DFT results

1. YGaO3 (P63/mmc): HSE06 calculated least direct gap 4.68 eV
2. Mg5In (R32): r²SCAN calculated band gap 0.00 eV
3. RbNaTe (Pnma): the Wannier-Mott model (on r2SCAN's masses and permittivity) radius of the exciton by the Wannier-Mott model 12.1 Å, binding energy of the exciton by the Wannier-Mott model 0.147 eV
4. Cs<sub>2</sub>(CN)(N<sub>3</sub>) (Pnma): r²SCAN density 3.21 g/cm³, energy above competing phases 150 meV/atom, cohesive energy 4.28 eV/atom